Calculations on a Cr atom occupying a Ge lattice site in GeNi<sub>2</sub> (P6<sub>3</sub>/mmc, hexagonal) (8.33% Cr substitution) with HSEsol yield a spin polarisation in the vicinity of the Fermi level of -4.84 % and a maximum atom-resolved spin moment of 3.309 μB.
Calculations on the (100) facet of Ga<sub>2</sub>GeMgO<sub>6</sub> (C2/c, monoclinic) (8.3 Å thick film) with PBEsol yield an ionisation energy of 7.42 eV.
Calculations on Zn substituting for Cu in BaNiCu2 (R-3m) (1 in 16) with vdW-DF2 (remark: doubtful: it includes the strain energy of another functional's geometry) yield a substitutional energy of -0.22 eV.
Calculations on Al<sub>3</sub>Cu<sub>2</sub>Ni (P4/mmm, tetragonal) with r2SCAN yield a near-Fermi-level density of states (DOS, window half-width ≈ 0.2 eV) of 0.207 states/eV per atom.
Calculations on an I atom occupying a Se lattice site (site 3 of 3) in Se<sub>3</sub>SiTl<sub>2</sub> (P-1, triclinic) (5.56% I substitution) with SOGGA (remark: doubtful) yield a net spin magnetic moment per cell of 0.498 μB and a maximum atom-resolved spin moment of 0.050 μB.
Calculations on a neutral Ta vacancy in TaNiP (Pnma) (24-atom cell) with PBEsol+DMFT yield a maximum long-time d-shell magnetic moment in the paramagnetic phase of 0.043 μB and a largest instantaneous d-electron local moment of 0.995 μB.
Calculations on VGa2O4 (Imma) with r2SCAN yield an a-axis lattice constant of 5.734 Å, a unit cell dimension b of 6.031 Å and a c-axis length of 8.429 Å.
Calculations on AlSn<sub>5</sub>Zr<sub>10</sub> (C2/m, monoclinic) (close dopant pair) with PBEsol yield a near-Fermi-level density of states (DOS, window half-width ≈ 0.4 eV) of 0.627 states/eV per atom and a defect–defect interaction energy (negative if attractive) of -0.001 eV.
With r2SCAN+SOC, we obtain for the (100) facet of RuSc<sub>2</sub>Zn<sub>4</sub> (P4/nmm, tetragonal) (13.4 Å thick film) a work function of 4.08 eV.
With HSE06, we obtain for a Mn atom occupying a Fe lattice site in AlCCo<sub>2</sub>Fe (P2/m, monoclinic) (1 of 6 replaced) a near-Fermi-level density of states (DOS, window half-width ≈ 0.4 eV) of 0.114 states/eV per atom, a spin polarisation in the vicinity of the Fermi level of 53.06 %, a net spin magnetic moment per cell of 31 μB and a maximum atom-resolved spin moment of 3.377 μB.
Calculations on a Cl atom occupying a F lattice site in F<sub>2</sub>Rb (I4/mmm, tetragonal) (1 of 16 replaced) with r2SCAN yield an a-axis lattice constant of 3.918 Å, a c-axis length of 7.689 Å, an average distance from the dopant atom to the nearest neighboring atom of 1.659 Å and a volume change per atom of 5.215 %.
Calculations on Fe<sub>5</sub>Hf<sub>4</sub>Zr (P4/mmm, tetragonal) with TM yield a near-Fermi-level density of states (DOS, window half-width ≈ 0.2 eV) of 0.325 states/eV per atom.
Calculations on a Pb atom occupying a Tl lattice site in I<sub>2</sub>RbTl (R3m, rhombohedral) (1 of 7 replaced) with PBEsol yield a substitutional energy of 1.61 eV.
With HSE06, we obtain for the (100) surface of SrCuSF (P4/nmm) (5.8 Å film) an ionisation energy of 4.15 eV.
Calculations on a thin film exposing the (110) face of In<sub>2</sub>PSb (thickness ≈ 9 Å, As substituted for the outermost P) with HSE06 yield a computed min. direct gap of 1.604 eV.
Calculations on an Ag atom occupying a Zn lattice site in Ca<sub>3</sub>Mg<sub>7</sub>Zn<sub>2</sub> (R-3m, rhombohedral) (1 of 8 replaced) with r2SCAN yield a near-Fermi-level density of states (DOS, window half-width ≈ 0.4 eV) of 0.548 states/eV per atom.